First-principles data

r2SCAN+rVV10 predicts that YHSeS (Pm) has an energy of mixing from YHSe2 and YHS2 in the Pmn21 structure of 9.035 meV/atom.